Calculated properties

DFT-PBE run on hexagonal Pb3Si3N8 (P-6) finished: ρ = 6.846 g/cm³, average nearest-neighbour interatomic distance = 1.867 angstrom, cell parameter a = 8.436 angstrom, unit-cell edge length c = 3.219 angstrom, average of the 4 shortest interatomic distances from the Pb site = 2.151 angstrom
PET-OMat-S (machine-learned potential) run on monoclinic Ti3V3C2N4 (C2/m) finished: lowest zone-center optical phonon frequency (negative if imaginary) = 119.5 cm-1